diamond-cubic Ge in Fd-3m, S on Ge's site, net spin 0 μB at charge +2 and 1 μB at charge +1 / DD-r2SCAN (remark: such barriers missed their lab check, and real ones can be far lower) / ΔE_b for e⁻ capture (Marcus), initial charge state +2 2.49 eV / classical barrier for hole capture at charge state +1 (configuration-coordinate diagram) 0.24 eV / Marcus barrier height for hole trapping at the defect with charge +1 0.27 eV
interstitial H in a stack of monoclinic HfO2(010) between W(110) electrodes with 5.6 more O per nm², 1.3 Å from the electrode's outer plane at interface 1, 9.4×10¹³ per cm² / DFT (PBEsol) (remark: one site in one model) / Bader charge transfer from defect to electrode, in electrons gained by the electrode -0.43 / hydrogen Bader charge -0.46 e
fluorinated rutile SnO2(110) (9.3 F/nm²), reaction Sn* + 4 F* + 4 SiCl4(g) → Sn vacancy + SnCl4(g) + 4 SiFCl3(g) at a top Sn atom (originally bonded to 5 O and 1 F), 1.29 nm^2 surface supercell / r2SCAN+rVV10 (remark: this method missed its lab check on which materials etch; sensitive to the slab's thickness; the last uptake includes an O atom's return to its site) / net reaction energy per atom removed 2.32 eV
InGaZnO4 in P2/m, tin–lithium complex (Sn_Ga–Li_Zn), cation-ordered structure, lowest-energy configuration for each charge state / DD-r2SCAN (remark: the pair may not be bound; the supercell may bias an open shell's anisotropy; not checked against measurements) / slope of defect formation energy vs. (001) biaxial tensile strain, charge state +2, Fermi level at VBM 69 meV/% / formation energy change per unit tensile strain under [100] uniaxial stress, q = +2, E_F at the valence band maximum 1 meV/%